Compound & Space group & Method & Result \\
\hline
Ti$_2$ReMoS$_8$ & No. 156 & PBE+D3(BJ) & unit-cell edge length a 3.235 Å; lattice constant c 23.41 Å; calculated density 4.965 g/cc; mean nearest-neighbor separation 2.405 Å \\
Ir$_3$Pt & No. 221 & rVV10 & electronic DOS in a window of about ±0.2 eV centered on the Fermi energy 1.430 states/eV per atom; Hill shear modulus 152.3 GPa; E$_{VRH}$ 389.2 GPa; elastic tensor component C$_{11}$ 453.6 GPa; elastic tensor component C$_{12}$ 211.8 GPa; elastic tensor component C$_{44}$ 177.7 GPa \\